formula, space group, functional, remark, result
naldrettite (Pd₂Sb), -, r2SCAN+SOC, "The undoped crystal's own electrons and holes change the coefficient by 10 μV/K or more up to 10²¹ per cm³ at 300 K, up to 10²¹ at 600 K and up to 10²¹ at 900 K, and the second set's often at heavier doping and lower temperature too. Those values, of which some even have their sign reversed, hang on the overlap, and on giving electrons and holes the same relaxation time. HSE06 gives these bands no gap", "intrinsic σ/τ along the a axis at 300 K 220 ×10¹⁸ per Ω m s; intrinsic σ/τ along the a axis at 600 K 230 ×10¹⁸ per Ω m s; intrinsic σ/τ along the a axis at 900 K 230 ×10¹⁸ per Ω m s; conductivity-to-relaxation-time ratio (undoped, b direction, 300 K) 170 ×10¹⁸ per Ω m s; conductivity-to-relaxation-time ratio (undoped, b direction, 600 K) 170 ×10¹⁸ per Ω m s; conductivity-to-relaxation-time ratio (undoped, b direction, 900 K) 170 ×10¹⁸ per Ω m s"
rhombohedral GaGeTe, R-3m, r2SCAN+SOC, "The undoped crystal's own electrons and holes change the coefficient by 10 μV/K or more up to 10¹⁸ per cm³ at 600 K and up to 10¹⁹ at 900 K, and the second set's often at heavier doping and lower temperature too. Those values, of which some even have their sign reversed, hang on the gap, and on giving electrons and holes the same relaxation time. r2SCAN usually makes a gap too narrow. HSE06 gives these bands a gap of 0.80 eV", intrinsic σ/τ at 300 K 0.00017 ×10¹⁸ per Ω m s; intrinsic σ/τ at 600 K 0.055 ×10¹⁸ per Ω m s; intrinsic σ/τ at 900 K 0.48 ×10¹⁸ per Ω m s
rhombohedral thallium indium sulfide TlInS₂, R-3m, r2SCAN+SOC, "The undoped crystal's own electrons and holes change the coefficient by 10 μV/K or more up to 10¹⁸ per cm³ at 900 K, and the second set's often at heavier doping and lower temperature too. Those values hang on the gap, and on giving electrons and holes the same relaxation time. r2SCAN usually makes a gap too narrow. HSE06 gives these bands a gap of 1.21 eV", intrinsic σ/τ along the a axis at 600 K 0.00087 ×10¹⁸ per Ω m s; intrinsic σ/τ along the a axis at 900 K 0.030 ×10¹⁸ per Ω m s; c-axis electrical conductivity per relaxation time σ/τ of the undoped material at 600 K 0.0028 ×10¹⁸ per Ω m s; c-axis electrical conductivity per relaxation time σ/τ of the undoped material at 900 K 0.088 ×10¹⁸ per Ω m s
orthorhombic barium silver titanium sulfide BaAg₂TiS₄, I222, r2SCAN+SOC, "The undoped crystal's own electrons and holes change the coefficient by 10 μV/K or more up to 10¹⁸ per cm³ at 600 K and up to 10¹⁹ at 900 K, and the second set's often at heavier doping and lower temperature too. Those values hang on the gap, and on giving electrons and holes the same relaxation time. r2SCAN usually makes a gap too narrow. HSE06 gives these bands a gap of 1.25 eV", "intrinsic σ/τ along the a axis at 300 K 1.3e-05 ×10¹⁸ per Ω m s; intrinsic σ/τ along the a axis at 600 K 0.012 ×10¹⁸ per Ω m s; intrinsic σ/τ along the a axis at 900 K 0.17 ×10¹⁸ per Ω m s; conductivity-to-relaxation-time ratio (undoped, b direction, 300 K) 1.2e-05 ×10¹⁸ per Ω m s; conductivity-to-relaxation-time ratio (undoped, b direction, 600 K) 0.011 ×10¹⁸ per Ω m s; conductivity-to-relaxation-time ratio (undoped, b direction, 900 K) 0.14 ×10¹⁸ per Ω m s"